Computed values

DFT (PBEsol) run on TiNbAl6 in Cmmm finished: a-axis lattice constant = 5.401 Å, b = 8.573 Å, c-axis length = 5.399 Å
DFT (PBEsol) run on Ga4SnSiO10 in Amm2, nitrogen-on-oxygen substitution (site 2 of 6), 10% N doping finished: a-axis lattice constant = 9.969 Å, b = 3.609 Å, c-axis length = 9.918 Å, ⟨d_NN⟩ (dopant site, 3-fold coordination) = 1.940 Å, relative change in volume per atom = 1.466 %